formula; system; functional; remark; activation energy from the local Arrhenius slope for gaseous product desorption at 250 °C [eV]; 250 °C desorption rate constant of the gaseous product, as log10(k/s⁻¹)
methylated amorphous SiO2 (a model of SiOCH), with 2.8 Si-CH3 and 1.4 OH per nm², carrying the product of O-H* + Ru(C6H6)(chd) → O-Ru(C6H6)(chd·H)*; reaction Ru(C6H6)(chd·H)* + H2 → Ru(chd·H)(H2)* + C6H6 (with further changes of bonds), 1.45 nm² supercell, gas pressure 10 Pa; transition-state theory on HSE06-D3(BJ)//r²SCAN+rVV10; "not checked against measurements; one patch of a glass that a learned potential made; other bonds change too; the slab may have a lower form"; 0.44; 11.6